RPBE//rev-vdW-DF2 predicts that the reaction Ru(CH2CHCH2)2(cod)* + H* → Ru(CH2CHCH2)(cod)* + CH3CHCH2* on Ru(0001) (cod: 1,5-cyclooctadiene) (remark: this method puts whole depositions too far uphill) has an energy change of the surface reaction, each species adsorbed on its own of -1.20 eV.
ωB97M-V/SMD//B3LYP-D4 gives the aqueous cleavage of the Ge-O bond of Ge(OH)3-OGe(OH)3 (a cluster model of GeO2) by H2PO4⁻ (3 further explicit waters, etchant at 1 mol/L, associative path) (remark: this method missed its lab check) a complexation free energy at 25 °C (reactant complex minus separated reactants) of -13.0 kJ/mol, a ΔG$_{TS1}$ relative to the sum of the isolated reactants (Ge–O bond making, T = 25 °C) of 2.7 kJ/mol, a ΔG of the first intermediate (adduct) vs. separated reactants at 25 °C of -12.1 kJ/mol, a relative Gibbs energy of TS2 (hydrogen transfer, 25 °C, separated reactants as zero) of 23.4 kJ/mol, a ΔG of the second intermediate vs. separated reactants (adduct, 25 °C) of 15.9 kJ/mol and a ΔG$_{PC}$ relative to isolated reactants (T = 25 °C) of -3.8 kJ/mol.
CCSD(T)//ωB97X-D3(BJ) gives dissociative electron attachment to gas-phase AsFBr₂ yielding F⁻ and AsBr₂ (remark: not checked against measurements) a 0 K thermochemical limit for the reaction of 1.10 eV.
r2SCAN-D4//ωB97X-D3(BJ) predicts that the gas-phase dissociative electron attachment e⁻ + CH2=C=CH2 → CH2C≡CH⁻ + H (parent molecule: allene) (remark: not checked against measurements) has a 0 K thermochemical limit for the reaction of 2.87 eV.
ωB97M-V/SMD//B3LYP-D4 gives the second transition state in the aqueous cleavage of the Zr-O bond of Zr(OH)3-OSi(OH)3 (a cluster model of a silicate of Zr) by HF2⁻ (3 further explicit waters, etchant at 1 mol/L, a path on which the metal first binds the new group; at this point: Zr-F forms) a WBI(Zr–O_leaving) of 0.73, an IAO charge on the central Zr atom of 1.81 e, an IAO-derived partial atomic charge on the O being displaced of -0.97 e and a Wiberg bond index of the forming Zr–F bond of 0.06.
r2SCAN+rVV10 gives the band of the O-H stretch of weakly hydrogen-bonded OH bonded to Si (the higher in wavenumber of 2 such; 2 modes per cell) at the reacting site after the step O-H* + HfCl4 → O-HfCl3* + HCl on hydroxylated α-cristobalite SiO$_2$(101) (single silanols, 4.9 OH/nm²) (A$_{cell}$ = 1.6 nm²) (remark: not checked against measurements; the product may have lower forms) an integrated IR absorption intensity per cell, polarised along the surface normal of 82 km/mol.
DFT-PBEsol gives the band of the umbrella of CH3 bonded to C (3 modes per cell) at the reacting site after the step Si-H* + Hf(NEtMe)4 → Si-Hf(NEtMe)3* + HNEtMe on H-passivated Si(100)-2×1 surface made up of H–Si–Si–H dimers (A$_{cell}$ = 1.2 nm²) (remark: not checked against measurements; the product may have lower forms) an integrated IR absorption intensity per cell, polarised along the surface normal of 9.7 km/mol.
CCSD(T)//ωB97X-D3(BJ) gives the gas-phase dissociative electron attachment e⁻ + Te(tBu) → Te⁻ + tBu (remark: not checked against measurements) a 0 K thermochemical limit for the reaction of 0.13 eV.